Computed values

Compound	Space group	Theory	Volume [Å³ per atom]
monoclinic RbCuMnS₃	#11	DFT-r2SCAN	21.4